Compound  Case  Theory  Remark  Energy of the corresponding bulk at the same strain with respect to unstrained monoclinic (P21/c) bulk [meV per cation]
5-cation-layer unsupported (011) slab of polar Pmn2_1 HfO₂  indexed on a 3.4 × 5.1 × 3.8 Å cell, at -1.5% biaxial strain, bare, faces named by its polarization as cut  one-shot HSE06 on r2SCAN+rVV10 orbitals and geometries  not checked against measurements  157.4
a free-standing (011) film of 8 cation layers cut from polar orthorhombic (Pca21) ZrO2  polar axis c, at -3% biaxial strain, bare  LDA on r2SCAN+rVV10 geometries  not checked against measurements  64.5